Calculated properties

With optB88-vdW//r²SCAN+rVV10, we obtain for tetrakis(dimethylamido)molybdenum adsorbed on a full inhibitor layer of bis(dimethylamino)dimethylsilane (bound by SiMe2(NMe2)2 + H* → SiC4H12N* + C2H7N; 1.8 per nm²), less one molecule per cell, on amorphous Al2O3 with 7.2 OH per nm² (1.11 nm² cell) (remark: not checked against measurements; includes a rearrangement of the surface; its electronic state is in doubt; one patch of a glass that a learned potential made; the slab has a lower form) a molecular adsorption energy (negative if bound) of -1.58 eV.

Calculations on MoO2Br2 adsorbed on a full inhibitor layer of acetylacetone (enol) (bound by Hacac → C5H7O2* + ½ H2; 3.3 per nm²) on bare Mo(110) (1.54 nm² cell) with rev-vdW-DF2//r²SCAN+rVV10 (remark: not checked against measurements; it binds more strongly between the inhibitors; the adsorbed precursor is ionized, so this holds only at about one per cell) yield a molecular adsorption energy (negative if bound) of -0.70 eV.

With ωB97M-V//r²SCAN+rVV10, we obtain for tricarbonyl(trimethylenemethane)ruthenium adsorbed on a full inhibitor layer of 3-hexyne (bound by hexyne + H* → C6H11*; 2.7 per nm²), less one molecule per cell, on a-TiO₂ with a surface OH coverage of 4.1 per nm² (surface cell area 1.46 nm²) (remark: not checked against measurements; one patch of a glass that a learned potential made) a molecular adsorption energy (negative if bound) of -0.78 eV.

Calculations on trimethoxy(propyl)silane adsorbed on OH-covered Cu₂O(100) (5.6 bridging OH per nm²), a model for native Cu oxide (surface cell area 1.43 nm²) with optB88-vdW//r²SCAN+rVV10 (remark: not checked against measurements) yield a molecular adsorption energy (negative if bound) of -1.18 eV.

Calculations on tricarbonyl(2,3-dimethylbutadiene)ruthenium adsorbed on a full inhibitor layer of ethanol (bound by EtOH → C2H5O* + ½ H2; 6.7 per nm²) on bare TiN(100) (1.78 nm² cell) with optB88-vdW//r²SCAN+rVV10 (remark: not checked against measurements) yield a molecular adsorption energy (negative if bound) of -0.59 eV.

Calculations on ethanol adsorbed on (0001) surface of β-Si₃N₄ with 6.0 OH and 6.0 NH groups per square nanometre (surface cell area 1.50 nm²) with r²SCAN+rVV10 (remark: not checked against measurements; the slab has a lower form) yield a molecular adsorption energy (negative if bound) of -0.79 eV.

Calculations on HfCl4 adsorbed on a full inhibitor layer of (dimethylamino)dimethyl(octyl)silane (bound by SiMe2(nOct)(NMe2) → SiC11H26N* + CH3*; 1.3 per nm²) on bare W(110) (1.48 nm² cell) with r²SCAN+rVV10 (remark: not checked against measurements; it binds more strongly between the inhibitors) yield a molecular adsorption energy (negative if bound) of -0.54 eV.

Calculations on bis(cyclopentadienyl)dimethylhafnium adsorbed on amorphous Ta2O5 with 4.7 OH per nm² (1.27 nm² cell) with rev-vdW-DF2//r²SCAN+rVV10 (remark: not checked against measurements; one patch of a glass that a learned potential made; the slab has a lower form) yield a molecular adsorption energy (negative if bound) of -1.15 eV.

Calculations on PH3 adsorbed on a-HfO₂ with a surface OH coverage of 6.7 per nm² (surface cell area 1.19 nm²) with HSE06-D3(BJ)//r²SCAN+rVV10 (remark: not checked against measurements; one patch of a glass that a learned potential made) yield a molecular adsorption energy (negative if bound) of -0.70 eV.

With optB88-vdW//r²SCAN+rVV10, we obtain for trichloro(cyclopentadienyl)hafnium adsorbed on a full inhibitor layer of (dimethylamino)trimethylsilane (bound by SiMe3(NMe2) + H* → SiC3H9* + C2H7N; 2.8 per nm²), less one molecule per cell, on a-SiO₂ with a surface OH coverage of 4.1 per nm² (surface cell area 1.45 nm²) (remark: not checked against measurements; one patch of a glass that a learned potential made; the slab has a lower form) a molecular adsorption energy (negative if bound) of -0.97 eV.

Calculations on bis(ethylcyclopentadienyl)ruthenium adsorbed on a full inhibitor layer of butanethiol (bound by BuSH + OH* → C4H9S* + H2O; 3.0 per nm²), less one molecule per cell, on hydroxylated m-ZrO₂(1̄11) with 4.5 bridging OH/nm² (surface cell area 1.33 nm²) with optB88-vdW//r²SCAN+rVV10 (remark: not checked against measurements; includes a rearrangement of the surface) yield a molecular adsorption energy (negative if bound) of -1.34 eV.

Calculations on (1-ethyl-1,4-cyclohexadiene)(ethylbenzene)ruthenium adsorbed on a full inhibitor layer of trimethoxy(propyl)silane (bound by Si(nPr)(OMe)3 → SiC6H15O3* + ½ H2; 1.9 per nm²) on clean Ru(0001) surface (surface cell area 1.57 nm²) with optB88-vdW//r²SCAN+rVV10 (remark: not checked against measurements) yield a molecular adsorption energy (negative if bound) of -1.06 eV.